Simulation summary

Na4SnS4 (space group No. 114), [110] axis strained uniaxially by +2%
functional: DFT (r2SCAN)
mean electron mass: 0.36 m_e